DFT results

Task: estimate the r2SCAN+SOC result for orthorhombic B1 N1 Zr2 (001) (space group Cmcm, no. 63) (8.0 Å thick).
Answer: density of states within about 0.2 eV of the Fermi energy 0.554 states/eV per atom

Q: What does HSE06 give for LaPtGeSi (space group P21/m)?
A: The density of states within about 0.2 eV of the Fermi energy is 0.294 states/eV per atom.

Q: What does HSE06 give for tetragonal Al1 Ca1 Ga3 (space group I4mm, no. 107)?
A: The density of states within about 0.2 eV of the Fermi energy is 0.164 states/eV per atom.

Task: estimate the optPBE-vdW result for the (101) surface of Co5InAl4 (space group P4/mmm) (11.1 Å film).
Answer: density of states within about 0.2 eV of the Fermi energy 0.653 states/eV per atom and highest spin moment of any atom 1.502 μB

Task: estimate the HSE06+D3(BJ) result for a nanosheet of monoclinic Mo3 S10 Ta1 W1 (space group Cm, no. 8) (2-layer).
Answer: density of states within about 0.2 eV of the Fermi energy 0.171 states/eV per atom

Q: What does HSE06 give for the (001) surface of Hf2Sb (space group I4/mmm) (9.4 Å film)?
A: The density of states within about 0.2 eV of the Fermi energy is 1.132 states/eV per atom.

Q: What does PBEsol give for rhombohedral Mg3 Rh4 Ti1 (10-10) (space group R-3m, no. 166) (6.3 Å thick)?
A: The density of states within about 0.2 eV of the Fermi energy is 0.628 states/eV per atom.

Q: What does HSE06 give for cubic Cu1 Ru1 Zn2 (110) (space group Fm-3m, no. 225) (4.2 Å thick)?
A: The density of states within about 0.2 eV of the Fermi energy is 0.429 states/eV per atom.